compound, symmetry, system, method, remark, result
tetragonal HgCdS2 (mercury cadmium sulfide), No. 115, -, r2SCAN+rVV10, -, EFG V_zz (Hg) -0.49 ×10²¹ V/m²; EFG asymmetry parameter η at the Hg site 0.00; abs(C_Q) for Hg 4.55 MHz; highest-frequency Hg NQR line 2.28 MHz
trigonal SrPtSbO6, No. 149, -, DFT-r2SCAN, -, second-order elastic constant C15 20.6 GPa
monoclinic MgCm2IrO6, No. 14, -, DFT-r2SCAN, -, EFG V_zz (Ir) -24.7 ×10²¹ V/m²; EFG asymmetry parameter η at the Ir site 0.28
half-Heusler VCoSn, -, electrons as charge carriers, HSE06 with spin–orbit coupling, -, "Seebeck coefficient (1e+18 cm⁻³ doping, 600 K) -723 μV K⁻¹; Seebeck coefficient (1e+19 cm⁻³ doping, 600 K) -525 μV K⁻¹; Seebeck coefficient (1e+20 cm⁻³ doping, 600 K) -328 μV K⁻¹; Seebeck coefficient (1e+21 cm⁻³ doping, 600 K) -150 μV K⁻¹"
tetragonal V-Ir-Pt compound V3Ir2Pt, No. 123, -, DFT-r2SCAN, -, EFG V_zz (Ir) 12.3 ×10²¹ V/m²; EFG asymmetry parameter η at the Ir site 0.00; abs(C_Q) for Ir 243 MHz; highest-frequency Ir NQR line 122 MHz; EFG V_zz (Pt) 2.46 ×10²¹ V/m²; EFG asymmetry parameter η at the Pt site 0.00
CuPd(110) on silica(111) (α-cristobalite type), -, -, r2SCAN+rVV10 with HSE06 band edges, -, n-type Schottky barrier 2.97 eV
yttrium tantalate (001) on top of bismuth telluride (0001), -, -, r2SCAN+rVV10 with HSE06 band edges, -, VBO (YTaO4 relative to Bi2Te3) -3.05 eV; CBO (YTaO4 relative to Bi2Te3) 2.49 eV
monoclinic Mg2TaN3 (magnesium tantalum nitride), No. 12, "W on the Ta site (W_Ta), in the growth that favours it most", r2SCAN with HSE06 band edges, further charges may be stable, E_form (E_F at midgap) 0.32 eV
BaAu6Ga, R-3m, -, DFT-r2SCAN, -, EFG V_zz (Au) -15.6 ×10²¹ V/m²; EFG asymmetry parameter η at the Au site 0.25; abs(C_Q) for Au 206 MHz; highest-frequency Au NQR line 104 MHz
CoN, F-43m, -, r2SCAN with spin–orbit coupling, -, Co orbital moment for magnetization along the a axis 0.033 μB
rhombohedral CaMgTe2 (calcium magnesium telluride), No. 166, -, HSE06 with spin–orbit coupling, -, "S (undoped, 900 K) -372 μV K⁻¹"
triclinic UH12C8O6, No. 2, -, r2SCAN+rVV10 and r2SCAN, -, hole effective mass including the polaron correction 4.6 m_e
tetragonal K3AuO2 (potassium gold oxide), No. 136, recoil-free γ-ray resonance absorption by gold-197, DFT-r2SCAN, -, quadrupole splitting ΔE_Q of Au -6.31 mm/s; EFG V_zz (Au) -59.5 ×10²¹ V/m²; EFG asymmetry parameter η at the Au site 0.03
tetragonal Ca-Rh-Cu compound CaRh2Cu4, No. 139, -, r2SCAN with spin–orbit coupling, -, Rh orbital moment for magnetization along the c axis 0.035 μB; Rh orbital moment for magnetization along the a axis 0.065 μB
tetragonal Pd-Ag-Au compound Pd12Ag3Au, No. 123, -, DFT-r2SCAN, -, EFG V_zz (Au) -0.29 ×10²¹ V/m²; EFG asymmetry parameter η at the Au site 0.00; abs(C_Q) for Au 3.90 MHz; highest-frequency Au NQR line 1.95 MHz
ceria(111) on top of Bi2Te2Se(0001), -, -, r2SCAN+rVV10 with HSE06 band edges, this method missed its lab check, CBO (CeO2 relative to Bi2Te2Se) 1.28 eV
GaAlN2, P3m1, interstitial Al, r2SCAN with HSE06 band edges, further charges may be stable, (+3/+1) CTL above the VBM 2.46 eV; (+3/+1) CTL below the CBM 1.76 eV
tetragonal V-Mn-Fe compound V4Mn5Fe, No. 123, -, r2SCAN with spin–orbit coupling, -, Fe orbital moment for magnetization along the c axis 0.047 μB; Fe orbital moment for magnetization along the a axis 0.047 μB
In7IrTaO8, F-43m, -, DFT-r2SCAN, -, normalized first moment of the occupied Ta 5d projected density of states about the VBM -7.17 eV; normalized first moment of the occupied O 2p projected density of states about the VBM -5.65 eV
monoclinic Hg2OsCl8 (mercury osmium chloride), No. 12, recoil-free γ-ray resonance absorption by osmium-189, r2SCAN+rVV10, -, electric quadrupole interaction parameter eQV_zz for osmium 6.05 mm/s; EFG V_zz (Os) 8.50 ×10²¹ V/m²; EFG asymmetry parameter η at the Os site 0.28
tetragonal CuInTe2 (copper indium ditelluride), No. 122, In self-interstitial (In_i), r2SCAN+rVV10 with HSE06 band edges, -, (+3/+1) CTL above the VBM 0.20 eV; (+3/+1) CTL below the CBM 0.82 eV; (+1/0) CTL above the VBM 1.01 eV; (+1/0) CTL below the CBM 0.01 eV
L10 CuAu, No. 123, "neutral Au vacancy (V_Au), Au-rich", DFT-r2SCAN, "ends as Cu on Au's site, 4.9 Å from a vacancy of Cu", E_form 0.76 eV
half-Heusler TiRhSb, No. 216, -, HSE06 with spin–orbit coupling, -, σ/τ at zero doping and T = 900 K 0.0032 ×10¹⁸ per Ω m s
dysprosium dihydride (110)/rhombohedral germanium telluride (11-20) interface, -, -, r2SCAN+rVV10 with HSE06 band edges, this method failed a lab check: a barrier's change between two metals on one substrate; 4f levels left out, p-type Schottky barrier 0.31 eV